The reaction Fe* + 3 F* + 3 HCl(g) → Fe vacancy + FeCl3(g) + 3 HF(g) at a top Fe atom (originally bonded to 5 F) on fivefold site on the (01$\bar{1}$2) surface of FeF$_{3}$ (1.33 nm² slab cell) was studied in HSE06-D3(BJ)//r2SCAN+rVV10 (remark: r2SCAN+rVV10 missed its lab check on which materials etch), where its overall reaction energy per atom removed equals 3.31 eV.
Within HSE06-D3(BJ)//r2SCAN+rVV10, the etch step (*N)SiF3 + HF(g) + HF(g) → *NH + HF(g) + SiF4(g) (HF breaking the last Si-N back bond, with a second HF as the proton's relay; once the site has reacted with 2 HF) on β-Si$_{3}$N$_{4}$(0001) with F and NH coverages of 6.0 and 6.0 nm⁻² (A$_{cell}$ = 1.50 nm²) (remark: one edge is a state of the slab's back) is found to have a calculated gap of the thin slab with its surface states (before the step) of 4.99 eV, a highest occupied level of the slab (before the step, relative to vacuum) of -7.04 eV, a lowest unoccupied level of the slab (before the step, relative to vacuum) of -2.06 eV, a calculated gap of the thin slab with its surface states (after the step, with any gaseous product gone) of 4.99 eV, a highest occupied level of the slab (after the step, with any gaseous product gone, relative to vacuum) of -6.74 eV and a lowest unoccupied level of the slab (after the step, with any gaseous product gone, relative to vacuum) of -1.75 eV.
Within rev-vdW-DF2, an ordered monolayer of the alcohol C8H18O (R-OH → RO* + ½ H2, R = octyl) on clean silver (111) surface (5.56 molecules/nm², 2 per cell) (remark: not checked against measurements) is found to have a reaction energy per molecule (from the uncoated surface and the gas, negative if favourable) of -0.32 eV, a reaction energy per area (from the uncoated surface and the gas, negative if favourable) of -1.8 eV/nm² and a work function of the uncoated surface of 4.77 eV.
Within r2SCAN+rVV10, the etch step (*O)3SiF + HF(g) + NH3(g) → (*O)2SiF2 + *OH + NH3(g) (HF breaking the Si-O back bond, with NH3 as the proton's relay) on (10$\bar{1}$0) α-quartz SiO$_{2}$ bearing 7.6 vicinal OH groups per nm² (A$_{cell}$ = 1.31 nm²) (remark: the reference surface relaxed to a lower form) is found to have a length of the new Si-F bond in the product of 1.60 Å and a length of the new O-H bond in the product of 0.97 Å.
Vanadium substituting for In in indium gallium zinc oxide [R3m, #160] (ordered host, 1×10²⁰ defects per cm³ in charge state +2, at 300 K, within the RTA, excluding free-carrier scattering) was studied in PBEsol (partly with r2SCAN force constants) + T-matrix and Boltzmann transport (remark: the same calculation in r2SCAN missed its lab check on dopants that give free carriers; the defect's scattering is probably a little low; the change in the bonds probably reaches beyond the atoms calculated; the real, disordered material conducts heat much less well), where its phonon mean free path (below which 50% of the heat is carried) equals 220 nm.
the reaction Rh(MeCp)(chd)(g) + 33/4 O2(g) → Rh(s) + C6H6(g) + 6 CO2(g) + 9/2 H2O(g) (chd: 1,3-cyclohexadiene) was studied in r2SCAN+rVV10//rev-vdW-DF2 (remark: this method missed its lab check, putting depositions too far uphill), where its electronic reaction energy equals -34.45 eV, its reaction free energy with each gas at 1 bar (200 °C) equals -35.66 eV, its reaction free energy with each gas at 1 bar (300 °C) equals -35.95 eV and its reaction free energy with each gas at 1 bar (400 °C) equals -36.24 eV.
The reaction In(dmae)2* + F* + Hdmae(g) → In(dmae)3* + HF(g) (dmae = 2-dimethylaminoethoxide) at a top In atom (originally bonded to 6 F) on InF3(01-12) (1.17 nm² cell) was studied in r2SCAN+rVV10 (remark: not checked against measurements; crowded by its periodic images), where its reaction energy of the ligand's uptake equals 0.35 eV.
Within ωB97X-D3(BJ), the product complex of the gas-phase ligand exchange TaBr5 + Al(N(CH3)2)3 → Ta(N(CH3)2)Br4 + Al(N(CH3)2)2Br (singlet) is found to have a Ta-Br distance (bond that the reaction breaks) of 4.60 Å, a Ta-Br Mayer bond order (bond that the reaction breaks) of 0.00, a Al-N distance (bond that the reaction breaks) of 1.95 Å, a Al-N Mayer bond order (bond that the reaction breaks) of 0.62, a Ta-N distance (bond that the reaction forms) of 2.23 Å and a Ta-N Mayer bond order (bond that the reaction forms) of 0.67.
the transition state for diffusion of N into the Si-terminated IrSi(011) surface (axes b < a < c, the most weakly bound atom of an adsorbed layer of 5.1 N atoms/nm² (4 per cell), with the others left on the surface, between its most stable site up to 2.15 Å deep and that 2.15 to 4.3 Å deep) was studied in rev-vdW-DF2 (remark: the layer reconstructs the surface, and other reconstructions may be lower; a whole plane shifted sideways, so it may depend on the slab's size), where its largest displacement of a host atom (in the cell, from all its N atoms together) equals 1.31 Å and its strain energy of the host lattice (in the cell, from all its N atoms together) equals 5.72 eV.
The Li-Si pair (LiGa–SiGa) in monoclinic gallium oxide (charge 0, spin 1/2, on the Ga site with 4 O at a mean 1.84 Å and the Ga site with 4 O at a mean 1.84 Å, about C1 symmetry, nucleus: Ga with 4 O at 1.83 to 1.87 Å, 3.34 Å from the atom with the most spin) was studied in HSE06 hybrid DFT, where its quadrupole coupling eQVzz/h of ⁶⁹Ga equals 16.4 MHz, its field-gradient asymmetry η equals 0.85, its net spin on the atom (in its Voronoi cell) equals -0.002 electrons, its net s spin on the atom (in its PAW sphere) equals -0.001 electrons, its net p spin on the atom (in its PAW sphere) equals -0.001 electrons and its net d spin on the atom (in its PAW sphere) equals 0.001 electrons.
An O atom (neighbours In at 2.16 Å (which has 6 O), In at 2.17 Å (6 O), In at 2.19 Å (5 O), In at 2.20 Å (5 O); 2.98 Å from the defect) at an O vacancy (charge +2; the missing O was bonded to 2 In and 2 Zn; nearest metals In at 2.3 Å, In at 2.6 Å, Zn at 2.7 Å, Zn at 3.0 Å and Zn at 3.1 Å) in non-crystalline In–Ga–Zn oxide with [In]:[Ga]:[Zn] = 2:1:3 was studied in HSE06 ΔSCF on r2SCAN geometries (remark: not checked against measurements; a learned potential made the glass; without the cell's charged background, about 0.2 eV higher per unit of positive charge), where its core-level O 1s binding-energy shift (relative to its element's mean in the defect-free film) equals 0.56 eV.
Within harmonic transition-state theory on optB88-vdW//rev-vdW-DF2, the reaction cyclo[C(CH3)CH2CH2CHCH]* → MeCpH* + H* on Si-terminated HfSi(210) (axes b < c < a) (MeCpH: 1-methylcyclopentadiene) (remark: the same calculation in rev-vdW-DF2 missed its lab check on barriers) is found to have a log10 of the forward rate constant in s⁻¹ (200 °C) of 8.3, a log10 of the forward rate constant in s⁻¹ (300 °C) of 9.2, a log10 of the forward rate constant in s⁻¹ (400 °C) of 9.8 and a log10 of the backward rate constant in s⁻¹ (300 °C, per site at unit coverages) of 8.9.
A surface F atom (bonded to Si of the adsorbate; level with the adsorbate-free surface's top heavy atom) beside reacted SiH2I2 (split into FH2ISi (with F from the slab, with no bond to the surface) and I (on Si)) on Si(100)-(2×1), with one F on each dimer atom (coverage 0.85 per nm²) was studied in r2SCAN on r2SCAN+rVV10 geometries (remark: other products may be lower), where its Bader charge of F (ground state) equals -0.87 e and its Bader charge of F (with the core hole, counting its charge) equals -0.06 e.
Within r2SCAN+rVV10 with HSE06 band edges, Pd substituting for Sb (PdSb) in antimonselite (antimony selenide) (at the 4c position, 5 × Se at ⟨d⟩ = 2.84 Å) (remark: less sure for a partly filled d or f shell) is found to have a transition level above valence band (+1/0) of 0.32 eV, a transition level below conduction band (+1/0) of 1.09 eV, a transition level above valence band (0/-1) of 0.70 eV, a transition level below conduction band (0/-1) of 0.71 eV, a transition level above valence band (-1/-3) of 1.05 eV and a transition level below conduction band (-1/-3) of 0.36 eV.
a Fe monomer on bare TiC(100) was studied in transition-state theory on RPBE with r2SCAN+rVV10's prefactor (remark: the same calculation in r2SCAN+rVV10 missed its lab check on barriers), where its rate per path of hopping in the easiest direction (25 °C) equals 3.1e+08 s⁻¹, its rate per path of hopping in the easiest direction (100 °C) equals 2.2e+09 s⁻¹, its rate per path of hopping in the easiest direction (250 °C) equals 2e+10 s⁻¹ and its rate per path of hopping in the easiest direction (400 °C) equals 7e+10 s⁻¹.
Within r2SCAN+rVV10, a regular Si-N bond near the interface of nitrided SiO2 on the polar faces of 4H-SiC (1.6 Å into the amorphous SiO2 from interface 1, the Si face, (0001), of 4H-SiC against nitrided SiO2, total charge 0, reaction: Si-N + H2O → Si-OH + H-N) (remark: one path at one site in one model; may include a change elsewhere in the stack; not checked against measurements) is found to have a forward barrier of 1.33 eV, a reverse barrier of 0.95 eV and a reaction energy (final less initial state) of 0.37 eV.